TASK on r2SCAN geometries gives Ti-doped ZnO (P63mc, 1.39% of Zn sites substituted, 5.9×10²⁰ cm⁻³) (periodically repeated neutral dopants, lattice constants fixed at the undoped r2SCAN values, no SOC) (remark: not checked against measurements) a mean energy of the third-lowest Ti d level in the conduction band (above the valence band edge) of 4.49 eV, a bottom of the third-lowest Ti d level in the conduction band (above the valence band edge) of 4.26 eV, a top of the third-lowest Ti d level in the conduction band (above the valence band edge) of 4.84 eV, a filling of the third-lowest Ti d level in the conduction band of 0.0 % and a share on Ti of the third-lowest Ti d level in the conduction band of 56 %.